First-principles data

Task: estimate the DFT-r2SCAN result for BVO (space group P21/c, No. 14).
Answer: bulk elastic modulus 28 GPa
In experiments on BiVO4 (C2/c), the bulk modulus is 150 GPa.

Task: estimate the r2SCAN+U result for K4Fe3BO8 (space group Cc, No. 9).
Answer: bulk elastic modulus 61 GPa